At the r2SCAN+U level, CeTm2O4 (R-3m) shows an enthalpy of formation of -3.73 eV atom⁻¹.
At the r2SCAN level, CoPd2Au6Cd9 (C2/m) shows an enthalpy of formation of -0.20 eV atom⁻¹.
According to r2SCAN+rVV10, AuSn2SiAs3 (Pc) has an enthalpy of formation of -0.08 eV atom⁻¹.
According to r2SCAN, Zr5B3 (R-3m) has an enthalpy of formation of -0.56 eV atom⁻¹.
According to r2SCAN, CoBe3 (Fm-3m) has an enthalpy of formation of -0.14 eV atom⁻¹.
At the r2SCAN+rVV10 level, body-centered cubic aluminum shows an enthalpy of formation of 0.11 eV atom⁻¹.
At the r2SCAN+rVV10 level, PtWCl6 (P-1) shows an enthalpy of formation of -0.84 eV atom⁻¹.
According to r2SCAN, Ba2Mn2NiZn4Ge3As2 (I4/mmm) has an enthalpy of formation of -0.46 eV atom⁻¹.